Computed values

BeCrCsS3 (space group Cmcm) by r2SCAN -> mean net atomic charge of Cs from Bader analysis 0.82 e, mean net atomic charge of Be from Bader analysis 1.68 e, mean net atomic charge of Cr from Bader analysis 1.43 e, mean net atomic charge of S from Bader analysis -1.31 e
CsI6In2Ti (space group Cm) by r2SCAN+U+rVV10 -> E_f -0.9 eV atom⁻¹
H2TeO4 (space group Pc) by HSE06 -> calculated energy band gap 3.8 eV
CoMg30O32Sr (space group P4/mmm) by r2SCAN+U -> DOS effective mass md* of the conduction band 7.9 m_e, CB effective density of states at room temperature 5.6e+20 cm⁻³, CB1–CB2 separation within the CBM spin channel 0.78 eV, ΔE from CBM to opposite-spin CBM 0.82 eV, hole effective mass mh* 1.8 m_e, effective hole mass for density of states calculations 3.9 m_e
C17H19ClN2O3 (space group C2) by r2SCAN+rVV10 -> elastic constant C44 7.3 GPa, elastic constant C55 12.8 GPa, elastic constant C66 4.4 GPa, elastic constant C15 -4.0 GPa, elastic constant C25 -3.5 GPa, elastic constant C35 -7.4 GPa
Cr3Mn5Ti4 (space group Amm2) by r2SCAN -> magnetic moment per atom 0.0 μB per atom
YBi(BO3)2 (space group R-3) by r2SCAN shifted to the HSE06 gap + spin-orbit coupling -> direct absorption edge (α = 1 μm⁻¹) 4.44 eV, calculated optical absorption onset relative to Eg 0.10 eV, direct absorption edge (α = 10 μm⁻¹) 4.46 eV, direct-transition absorption coefficient α(589 nm) 0.00 per μm, ideal solar cell efficiency for a 0.5 μm thick absorber with direct absorption only 0.0 %
AsCa6Sb3 (space group P21/c) by r2SCAN+rVV10 -> avg. Bader vol. (Ca) 16.8 Å3, avg. Bader vol. (Sb) 61.6 Å3, avg. Bader vol. (As) 47.8 Å3
BiRuO4 (space group C2/c) by r2SCAN -> elastic constant C11 272 GPa, elastic constant C12 68.5 GPa, elastic constant C13 57.9 GPa, elastic constant C22 194 GPa, elastic constant C23 86.5 GPa, elastic constant C33 156 GPa
AlAu2EuGa (space group P4/nmm) by r2SCAN -> mean net atomic charge of Eu from Bader analysis 1.42 e, mean net atomic charge of Au from Bader analysis -1.69 e, mean net atomic charge of Ga from Bader analysis 0.33 e, mean net atomic charge of Al from Bader analysis 1.63 e
Fe6O15Sr4Y2 (space group Fmm2) by r2SCAN+U -> avg. Bader vol. (Sr) 16.9 Å3, avg. Bader vol. (Y) 11.8 Å3, avg. Bader vol. (Fe) 9.4 Å3, avg. Bader vol. (O) 13.4 Å3
Cr4NbZr (space group F-43m) by r2SCAN -> Re(ε) at 633 nm 3.4, optical dielectric constant (imaginary part, 633 nm) 49
PbEr2S4 (space group Pnma) by r2SCAN -> ΔE(VB1–VB2) 0.00 eV
BeGd2Ir2 (space group Immm) by r2SCAN -> bulk resistivity times mean free path along the axis where the product is largest 24.8 ×10⁻¹⁶ Ω m², transport spin polarization Pt -28 %
HgS2Zn (space group Pmc21) by r2SCAN + spin-orbit coupling -> magnitude of the valence-band spin splitting 0.00 meV, k-linear spin-splitting coefficient of the valence band 0.13 eV Å, energy separation of the spin-split conduction bands 0.00 meV, spin-splitting coefficient αCB 0.07 eV Å
orthorhombic O3W (space group Pbcn) by GW (G₀W₀@r2SCAN) -> calculated energy band gap 3.1 eV; vs observed: O3W (phase not stated): band gap 2.8 eV (orthorhombic)
CuGe4Y2 (space group Amm2) by r2SCAN -> EFG Vzz (Cu) 0.39 ×10²¹ V/m², Cu-site field-gradient asymmetry parameter 0.06, unsigned quadrupole coupling constant (QCC) of Cu 2.05 MHz, highest-frequency Cu NQR line 1.03 MHz
Al3GeNi4 (space group R3) by r2SCAN -> unsigned quadrupole coupling constant (QCC) of Ge 33.8 MHz, highest-frequency Ge NQR line 5.64 MHz
CrGa2Ir (space group Fm-3m) by r2SCAN + spin-orbit coupling -> chromium orbital moment m_orb for S ∥ a 0.016 μ_B, gallium orbital moment m_orb for S ∥ a 0.003 μ_B
Co4Fe (space group R-3m) by r2SCAN -> V/N 11 Å^3/atom
AuS3Y4 (space group Cmmm) by r2SCAN -> absorption cross section per unit volume of a small sphere in water from 400 to 700 nm 32 μm²/μm³, absorption cross section per unit volume of a small sphere in water from 700 to 1350 nm 9.2 μm²/μm³
MgGaBi (space group F-43m) by r2SCAN+rVV10 -> V/N 26 Å^3/atom
Ru7Sc4Si6 (space group Im-3m) by r2SCAN -> N_3d(EF) of Sc in states/(eV·Sc atom) 0.24, N_4d(EF) of Ru in states/(eV·Ru atom) 1.00, N_3p(EF) of Si in states/(eV·Si atom) 0.24
NbO4Y (space group P2/c) by HSE06 -> calculated energy band gap 5.0 eV; vs observed: NbO4Y (C2/c): band gap 4.1 eV
O3PRb (space group P21/c) by r2SCAN -> Pugh ratio (K/G) 2.02, P-wave velocity VP 3.87 km s⁻¹, shear-wave speed cs 2.11 km s⁻¹, mean sound speed 2.36 km s⁻¹, θD 268 K, minimum lattice contribution to the thermal conductivity 0.66 W/mK
Cu4Pd5Pt2 (space group C2/m) by r2SCAN -> bulk resistivity times mean free path along the axis where the product is largest 17.2 ×10⁻¹⁶ Ω m²
O9Sr2Ta5 (space group P4/mmm) by r2SCAN -> mean net atomic charge of Sr from Bader analysis 1.65 e, mean net atomic charge of Ta from Bader analysis 1.81 e, mean net atomic charge of O from Bader analysis -1.37 e
BLaSi2Tc2 (space group P4/mmm) by r2SCAN -> occupation n_5d per La atom 2.2, occupied La 5d band center relative to the Fermi level -3.37 eV, occupation n_4f per La atom 0.2, occupied La 4f band center relative to the Fermi level -1.84 eV, occupation n_4d per Tc atom 6.2, occupied Tc 4d band center relative to the Fermi level -2.83 eV
CdCeFrTe3 (space group Cmcm) by HSE06 -> calculated energy band gap 2.4 eV
O2SY2 (space group Immm) by r2SCAN -> avg. Bader vol. (Y) 13.7 Å3, avg. Bader vol. (O) 16.0 Å3, avg. Bader vol. (S) 37.4 Å3
AgAu2CaZn4 (space group R-3m) by r2SCAN -> plasma frequency ωp 6.16 eV, rms Fermi velocity ⟨v_F²⟩^(1/2) 9.36 ×10⁵ m/s, ρ0 × λ 12.8 ×10⁻¹⁶ Ω m², min. plasma freq. 4.14 eV, Drude plasma energy (maximum over directions) 6.95 eV, ρλ product along the best axis 10.5 ×10⁻¹⁶ Ω m²
Ni4P2Ti (space group P42/mnm) by r2SCAN -> dNN(Ni–P) 2.18 Å, dNN(Ti–P) 2.67 Å